Ce₂O₁₁Te₄ in C2/c was studied in r2SCAN+U, where its pressure derivative of the band gap equals -98.3 meV/GPa, its calculated band-gap deformation potential dE_g/d ln V equals 4.47 eV, its calculated change in the smallest direct energy gap per unit volumetric strain equals 4.55 eV, its log-log slope of magnetic moment versus volume equals 0.03 and its bulk modulus (K) equals 45.5 GPa.
Cu₃GaZr₂ in Fmmm was studied in DFT-r2SCAN, where its ΔH_f equals -0.3 eV atom⁻¹.
Within DFT-r2SCAN, Mo₂Nb₃Ta₂ in C2/m is found to have a reflectivity at 450 nm of 56 %, a reflectivity at 550 nm of 56 %, a reflectivity at 633 nm of 58 % and a reflectivity at 650 nm of 59 %.
Within DFT-r2SCAN, Cd₃F₁₀Rb₄ in I4/mmm is found to have a Rb 4p electron count per atom (filled states) of 6.0, a band center ε_4p − E_VBM of occupied Rb states of -8.16 eV, a Cd 4d electron count per atom (filled states) of 9.9, a band center ε_4d − E_VBM of occupied Cd states of -5.19 eV, a F 2p electron count per atom (filled states) of 5.8 and a band center ε_2p − E_VBM of occupied F states of -1.90 eV.
Within DFT-r2SCAN, Au₃Ge₄InLa₂ in P4̄m2 is found to have a Ge 4p electron count per atom (filled states) of 2.9 and a Ge 4p-band center vs. E_F (occupied states) of -3.73 eV.
Within DFT-r2SCAN, RhZnAl3 in P21/c is found to have a colour parameter L* of 80, an a* value of -2, a b* coordinate in CIELAB colour space of -1 and a CIELAB chroma of 2.
Within r2SCAN+rVV10, I₆NaPuTl₂ in R3 is found to have a m_e* in the ab plane of 24 m_0 and an effective electron mass in the c direction of 14 m_0.
Within r2SCAN+U, CeAc(BO3)2 in C2/c is found to have an energy above the convex hull of 21 meV/atom and a ρ_calc of 6.01 g/cm^3.
MgO₆PaU in P3̄1c was studied in DFT-r2SCAN, where its m_e* in the ab plane equals 33 m_0 and its effective electron mass in the c direction equals 17 m_0.
Pd₂Pt₃Y in P6/mmm was studied in DFT-r2SCAN, where its reflectivity at 450 nm equals 59 %, its reflectivity at 550 nm equals 62 %, its reflectivity at 633 nm equals 65 % and its reflectivity at 650 nm equals 66 %.
PdZnZr₂ in I4/mmm was studied in DFT-r2SCAN, where its energy width ΔE of the hyperbolic window equals 0.00 eV and its average interband contribution to Im(ε) in the 800–2500 nm range equals 38.
Within DFT-r2SCAN, B₄GeO₉Rb₂ in P2₁ is found to have a bulk-to-shear modulus ratio of 1.88, a compressional wave velocity of 4.56 km/s, a shear sound velocity of 2.54 km/s, an average speed of sound of 2.83 km/s, a θ_D of 353 K and an amorphous limit of the lattice thermal conductivity of 0.94 W/m-K.
Eu₅Li₂O₈ in C2/m was studied in DFT-r2SCAN, where its ρλ product along the least favorable axis equals 175 ×10⁻¹⁶ Ω m² and its charge-current spin polarization P_j equals 100 %.
Within DFT-r2SCAN, Hf₃PtRu₂ in P4/mmm (remark: metallic, and in good metals electrons carry most of the heat) is found to have a bulk-to-shear modulus ratio of 2.98, a compressional wave velocity of 4.42 km/s, a shear sound velocity of 2.13 km/s, an average speed of sound of 2.39 km/s, a θ_D of 275 K and an amorphous limit of the lattice thermal conductivity of 0.72 W/m-K.
Within DFT-r2SCAN, Li2PaGeSe4 in P2/m is found to have a nearest-neighbour bond length d(Li–Se) of 2.80 Å, a nearest-neighbour bond length d(Pa–Se) of 2.81 Å and a nearest-neighbour bond length d(Ge–Se) of 2.82 Å.
Within DFT-r2SCAN, monoclinic ClKO₃ is found to have an effective mass of electrons of 2.20 m_0.